Within DFT-r2SCAN, triclinic La5InSc2O12 [No. 1] (remark: doubtful) is found to have a hole mass (harmonic mean over directions) of 4.093 m_e.
Within PET-OMat-S (machine-learned potential), Co4InAl3 [Pmmm] is found to have a volume of 12.6 Å³/atom.
Within DFT-r2SCAN, a free-standing 2D crystal of rhombohedral CaTlTeI [No. 160] (1-layer) (remark: doubtful) is found to have an ionization energy of 6.26 eV.
In the lab, HgSe (F-43m) shows a band gap of 0.0 eV (zero-gap material). cinnabar-type HgSe was studied in DFT-r2SCAN, where its calculated widest gap near the Fermi level equals 1.089 eV and its calculated gap between filled and empty levels equals 1.089 eV.